First-principles data

Formula	Space group	System	Theory	Mean nearest-neighbour distance [Å]	Separation of the film's two opposite outermost atomic planes [Å]	Shortest interatomic contact [Å]
(11-20) rhombohedral Hg2PBr surface	R3m, No. 160	6.4 Å slab	PBEsol	2.462	4.895	2.383